{"compound": "β-silicon nitride", "system": "Hf_Si-V_N pair, charge 0, spin 1/2, on the N site with 3 Si at a mean 1.73 Å, about Cs symmetry, nucleus: N with 3 Si at 1.72 to 1.73 Å, 3.82 Å from the atom with the most spin, mean of 2 alike", "method": "PBEsol on HSE06 geometries", "isotropic ¹⁴N hyperfine coupling a [MHz]": 4.25, "axial ¹⁴N hyperfine coupling b (A∥ = a + 2b) [MHz]": 0.86, "quadrupole coupling eQVzz/h of ¹⁴N [MHz]": -2.10, "net spin on the atom (in its Voronoi cell) [electrons]": 0.015}